DFT results

r2SCAN+rVV10 predicts that the short-circuited Mo(110)/Pca2_1-ZrO₂(001)/Mo(110) heterostructure (8 cation planes thick, bcc Mo strained to fit the film, abrupt single-domain model, polarization counted from cubic fluorite, with 1/2 O removed and 1/2 F added for each outermost cation at its top interface, polarized away from the top interface) (remark: not checked against measurements) has a top-contact Schottky barrier for electrons minus that of the stoichiometric contact of -0.02 eV.

PBEsol on r2SCAN+rVV10 geometries predicts that a shorted capacitor of wurtzite Al0.67Sc0.33N (0001) between Ti-ended TiN(111) electrodes (8 cation planes thick, ordered alloy with zigzag chains of the rarer cation, rock-salt TiN strained to fit the film, single domain, with 1/3 F added for each outermost cation at its top interface, polarized away from the top interface) (remark: not checked against measurements; the electrode is strained by up to 5.6%; an interface reacted; a band edge is near the Fermi level in r2SCAN+rVV10, so carriers may spill into the film) has a top-contact Schottky barrier for electrons minus that of the stoichiometric contact of -0.47 eV.

RPBE on r2SCAN+rVV10 geometries predicts that a shorted capacitor of polar (Pca21) Hf0.5Zr0.5O2 (001) between Mo(110) electrodes (8 cation planes thick, ordered alloy, bcc Mo strained to fit the film, abrupt single-domain model, polarization counted from cubic fluorite, with Zn in place of all the outermost cations and 1 O removed for each outermost cation at its top interface, polarized away from the top interface) (remark: not checked against measurements) has a top-contact Schottky barrier for electrons minus that of the stoichiometric contact of 0.78 eV.

TASK on r2SCAN+rVV10 geometries predicts that the short-circuited TiN(111)/wz-AlN(0001)/TiN(111) heterostructure with each electrode terminated by its Ti plane (8 cation planes thick, rock-salt TiN strained to fit the film, abrupt single-domain model, with 1/3 N added for each outermost cation at its top interface, polarized away from the top interface) (remark: not checked against measurements; sensitive to spin in the reference capacitor) has a top-contact Schottky barrier for electrons minus that of the stoichiometric contact of 0.97 eV.

TASK on r2SCAN+rVV10 geometries predicts that a shorted capacitor of polar (Pca21) Hf0.5Zr0.5O2 (001) between O-ended IrO2(100) electrodes (8 cation planes thick, ordered alloy, rutile IrO2 strained to fit the film, abrupt single-domain model, polarization counted from cubic fluorite, with 1/2 O added and 1/2 H added for each outermost cation at its top interface, polarized away from the top interface) (remark: not checked against measurements; the reference film became distorted at an interface) has a top-contact Schottky barrier for electrons minus that of the stoichiometric contact of 0.23 eV.

PBEsol on r2SCAN+rVV10 geometries gives a shorted capacitor of wurtzite Al0.67Sc0.33N (0001) between Pt(111) electrodes (8 cation planes thick, ordered alloy with zigzag chains of the rarer cation, fcc Pt strained to fit the film, abrupt single-domain model, with Hf in place of all the outermost cations at its top interface, polarized away from the top interface) (remark: not checked against measurements) a top-contact Schottky barrier for electrons minus that of the stoichiometric contact of 0.58 eV.

LDA on r2SCAN+rVV10 geometries predicts that an MFM capacitor at 0 V (ferroelectric: Pca21 Hf₀.₅Zr₀.₅O₂ (111), both electrodes: Pt (111)) (6 cation planes thick, ordered alloy, fcc Pt strained to fit the film, abrupt single-domain model, polarization counted from cubic fluorite, with 1/2 O added for each outermost cation at its top interface, polarized away from the top interface) (remark: not checked against measurements; an electrode reconstructed; an electrode reconstructed in the reference capacitor) has a top-contact Schottky barrier for electrons minus that of the stoichiometric contact of 0.72 eV.

r2SCAN+rVV10 gives a short-circuited CoSi₂(001)/Hf₀.₅Zr₀.₅O₂(001)/CoSi₂(001) capacitor with a ferroelectric Pca2_1 film and Si-terminated electrodes (8 cation planes thick, ordered alloy, fluorite-type CoSi2 strained to fit the film, abrupt single-domain model, polarization counted from cubic fluorite, with 1/2 N added for each outermost cation at its top interface, polarized toward the top interface) (remark: not checked against measurements; the electrode is strained by up to 5.1%) a top-contact Schottky barrier for electrons minus that of the stoichiometric contact of -0.52 eV.

LDA on r2SCAN+rVV10 geometries predicts that a Pca2_1 Hf₀.₅Zr₀.₅O₂(001) ferroelectric capacitor with RuAl(110) top and bottom electrodes in short circuit (8 cation planes thick, ordered alloy, CsCl-type RuAl strained to fit the film, abrupt single-domain model, polarization counted from cubic fluorite, with 1/2 F added for each outermost cation at its top interface, polarized toward the top interface) (remark: not checked against measurements) has a top-contact Schottky barrier for electrons minus that of the stoichiometric contact of 0.45 eV.

LDA on r2SCAN+rVV10 geometries gives a short-circuited W(110)/wurtzite Al₀.₆₇Sc₀.₃₃N(0001)/W(110) capacitor (8 cation planes thick, ordered alloy with zigzag chains of the rarer cation, bcc W strained to fit the film, abrupt single-domain model, with 2/3 N added for each outermost cation at its top interface, polarized toward the top interface) (remark: not checked against measurements) a top-contact Schottky barrier for electrons minus that of the stoichiometric contact of 0.48 eV.

TASK on r2SCAN+rVV10 geometries predicts that a shorted capacitor of wurtzite AlN (0001) between Pt(111) electrodes (8 cation planes thick, fcc Pt strained to fit the film, abrupt single-domain model, with 1/3 N removed and 1/3 O added for each outermost cation at its top interface, polarized away from the top interface) (remark: not checked against measurements; an electrode reconstructed; an electrode reconstructed in the reference capacitor) has a top-contact Schottky barrier for electrons minus that of the stoichiometric contact of -0.09 eV.

RPBE on r2SCAN+rVV10 geometries gives a tetragonal P4mm PbTiO₃(001) ferroelectric capacitor with Pt(001) electrodes under short-circuit boundary conditions (17 cation planes thick, ending in PbO, fcc Pt strained to fit the film, abrupt single-domain model, with Ba in place of all the outermost cations at its top interface, polarized away from the top interface) (remark: not checked against measurements) a top-contact Schottky barrier for electrons minus that of the stoichiometric contact of 0.20 eV.